First-principles data

Task: estimate the ωB97M-V//ωB97X-D3(BJ) result for gas-phase ligand exchange between SnH₂Cl₂ and AlH₃ to form SnH₃Cl and AlH₂Cl (remark: not checked against measurements; part of the path wasn't followed, so the barrier may be higher).
Answer: activation enthalpy ΔH‡ at 298 K relative to separated reactants (singlet pathway) -48.6 kJ mol⁻¹

Task: estimate the PBE0-D3(BJ)//ωB97X-D3(BJ) result for the gas-phase reaction Ru(C2H5)Cp(CO)2 + SiH3OH → Ru(OSiH3)Cp(CO)2 + C2H6 (second reactant: a molecular model of a lone silanol, in its smallest model; surface modeled: silica) (remark: not checked against measurements).
Answer: H(TS) − ΣH(isolated starting reactants) at 298 K for step 2 of 2 on the singlet path 72.1 kJ mol⁻¹

Task: estimate the PBE0-D3(BJ)//ωB97X-D3(BJ) result for gas-phase ligand exchange between RhCl₃ and Ga(CH₃)₃ to form Rh(CH₃)Cl₂ and Ga(CH₃)₂Cl (remark: not checked against measurements; a ground state's spin is unsure).
Answer: H(TS) − ΣH(isolated starting reactants) at 298 K for step 2 of 2 on the singlet path -114.7 kJ mol⁻¹

Q: What does r2SCAN-D4//ωB97X-D3(BJ) give for the gas-phase ligand exchange Ta((CH3)3CN)(N(CH3)2)3 + SiH2Cl2 → Ta((CH3)3CN)(N(CH3)2)2Cl + SiH2ClN(CH3)2 (remark: not checked against measurements)?
A: The H(TS) − ΣH(isolated starting reactants) at 298 K for step 1 of 2 on the singlet path is -14.5 kJ mol⁻¹.

Q: What does PW6B95-D3(BJ)//ωB97X-D3(BJ) give for the gas-phase ligand-exchange reaction Ir(acac)(1,5-cod) + BCl₃ → Ir(1,5-cod)Cl + BCl₂OC(CH₃)(CHC(CH₃)(O)) (acac: acetylacetonate, cod: 1,5-cyclooctadiene) (remark: not checked against measurements)?
A: The H(TS) − ΣH(isolated starting reactants) at 298 K for step 1 of 2 on the singlet path is 1.1 kJ mol⁻¹.

Q: What does PW6B95-D3(BJ)//ωB97X-D3(BJ) give for the gas-phase ligand exchange NiCp(NO) + AlH3 → NiH(NO) + AlH2Cp (remark: not checked against measurements; spin-contaminated)?
A: The H(TS) − ΣH(isolated starting reactants) at 298 K for step 1 of 2 on the singlet path is -20.8 kJ mol⁻¹.

Task: estimate the PBE0-D3(BJ)//ωB97X-D3(BJ) result for the gas-phase reaction Pt(CH₃O)F₅ + CH₃OH → Pt(CH₃O)₂F₄ + HF (remark: the same calculation in ωB97M-V missed its lab check on activation energies; a species has a lower, rearranged form; one step's saddle wasn't found in DFT; strong spin-orbit coupling is left out).
Answer: relative enthalpy of the triplet transition state for step 2 of 2 at 298 K (separated reactants = 0) 10.2 kJ mol⁻¹

Task: estimate the PBE0-D3(BJ)//ωB97X-D3(BJ) result for the gas-phase ligand exchange Ir(Me-amd)(CO)2 + SiH3N(CH3)2 → Ir(N(CH3)2)(CO)2 + SiH3N(C(CH3)(NCH3))(CH3) (Me-amd: N,N'-dimethylacetamidinate) (remark: not checked against measurements; a far lower saddle may exist).
Answer: H(TS) − ΣH(isolated starting reactants) at 298 K for step 2 of 2 on the singlet path 68.9 kJ mol⁻¹